Computed values

Within vdW-DF-C09, monoclinic Ga2IBr (space group C2/m) is found to have a hole conductivity effective mass (directional harmonic mean) of 0.139 m_0.
Within MVS, monoclinic C2H12B2N2 (space group P21/c) is found to have a hole conductivity effective mass (directional harmonic mean) of 1.912 m_0.
half-Heusler CoTiAs was studied in PBEsol (remark: doubtful), where its hole conductivity effective mass (directional harmonic mean) equals 1.349 m_0.
Within mBEEF, rhombohedral CAl4F6O (space group R3m) is found to have a hole conductivity effective mass (directional harmonic mean) of 1.102 m_0.
orthorhombic SnGe2SiO8 (space group Cmmm) (+1.6% uniaxial strain along [010]) was studied in mBJ, where its hole conductivity effective mass (directional harmonic mean) equals 1.832 m_0.
Within r²SCAN-L, cubic SrGeF6 (space group Fm-3m) (remark: doubtful) is found to have a hole conductivity effective mass (directional harmonic mean) of 6.770 m_0.
trigonal PdRbCsC2 (space group P3m1) was studied in r²SCAN+rVV10 (remark: doubtful), where its hole conductivity effective mass (directional harmonic mean) equals 0.617 m_0.
tetragonal AlBa2O3Br (space group P4/nmm) was studied in r2SCAN, where its hole conductivity effective mass (directional harmonic mean) equals 1.544 m_0, its isotropic shear modulus μ (Hill approximation) equals 28.88 GPa, its VRH-averaged elastic modulus E equals 69.86 GPa, its elastic modulus C11 equals 112.6 GPa and its elastic modulus C12 equals 72.18 GPa.
Within PBEsol, trigonal Gd2CN2O2 (space group P-3m1) (+1.5% biaxial strain in the (0001) plane) is found to have a hole conductivity effective mass (directional harmonic mean) of 2.805 m_0, a maximum spin magnetic moment on a single atom of 6.854 μB, an E(ε) − E(0) of 3.899 meV per atom and a direction-averaged in-plane stress σ_ip (positive for tension) of 2.861 GPa.
Within rVV10, C5H12O4 (space group I-4) is found to have a hole conductivity effective mass (directional harmonic mean) of 3.039 m_0.
rhombohedral TaLi7O6 (space group R3) (+3% shear strain between [11-20] and [1-100]) was studied in vdW-DF-C09, where its hole conductivity effective mass (directional harmonic mean) equals 1.173 m_0, its E(ε) − E(0) equals 1.268 meV per atom and its shear stress σ_s equals 1.434 GPa.
Within r2SCAN, Cs2NaVClF5 (space group I4mm) (remark: doubtful) is found to have a hole conductivity effective mass (directional harmonic mean) of 8.175 m_0.
CH3Br (space group P21/c) (on the lattice of CH3Cl) was studied in SOGGA11, where its hole conductivity effective mass (directional harmonic mean) equals 3.242 m_0.
triclinic C4H5IN2O (space group P-1) was studied in GLLB-SC, where its hole conductivity effective mass (directional harmonic mean) equals 3.581 m_0.
Within HLE16, monoclinic HgCdS2 (space group P21/m) is found to have a hole conductivity effective mass (directional harmonic mean) of 0.620 m_0.
triclinic C14H14N4O4 (space group P-1) (at 4 GPa) was studied in r²SCAN+D3(BJ) (remark: doubtful), where its hole conductivity effective mass (directional harmonic mean) equals 7.017 m_0.
tetragonal Zn4Li10O9 (space group P42/nmc) (+1% biaxial strain in the (001) plane) was studied in r²SCAN+D3(BJ)-ATM, where its hole conductivity effective mass (directional harmonic mean) equals 1.864 m_0, its E(ε) − E(0) equals 1.150 meV per atom and its direction-averaged in-plane stress σ_ip (positive for tension) equals 1.963 GPa.
rhombohedral RbBrF2 (space group R-3m) was studied in r2SCAN, where its hole conductivity effective mass (directional harmonic mean) equals 2.845 m_0, its elastic modulus C11 equals 23.90 GPa, its elastic modulus C12 equals 13.88 GPa, its elastic modulus C13 equals 14.32 GPa and its elastic modulus C33 equals 20.12 GPa.
Within PBEsol, orthorhombic AlAgTe2 (space group Pna21) is found to have a hole conductivity effective mass (directional harmonic mean) of 0.280 m_0, an isotropic shear modulus μ (Hill approximation) of 17.16 GPa, a VRH-averaged elastic modulus E of 46.14 GPa, an isotropic Poisson ratio (VRH) of 0.344 and a v_L (polycrystal) of 3.653 km/s.
monoclinic Ti4K2O9 (space group C2/m) (at 16 GPa) was studied in r²SCAN+D3(BJ) (remark: doubtful), where its hole conductivity effective mass (directional harmonic mean) equals 4.228 m_0.
Within rev-vdW-DF2, SnC2O4 (space group C2/c) (-1.5% biaxial strain in the (001) plane, other dimensions held) (remark: doubtful) is found to have a hole conductivity effective mass (directional harmonic mean) of 1.377 m_0.
Within PBEsol, alpha-WO3 (space group P4/ncc) (+3.6% uniaxial strain along [100], other dimensions held) (remark: doubtful) is found to have a hole conductivity effective mass (directional harmonic mean) of 1.650 m_0.
Within EV93, monoclinic Al2GaP3 (space group Cc) (+2% uniaxial strain along [100]) is found to have a hole conductivity effective mass (directional harmonic mean) of 0.350 m_0.
orthorhombic AuCs2As (space group Cmcm) was studied in r2SCAN, where its hole conductivity effective mass (directional harmonic mean) equals 0.982 m_0, its isotropic shear modulus μ (Hill approximation) equals 5.81 GPa, its VRH-averaged elastic modulus E equals 15.70 GPa, its isotropic Poisson ratio (VRH) equals 0.352 and its v_L (polycrystal) equals 2.057 km/s.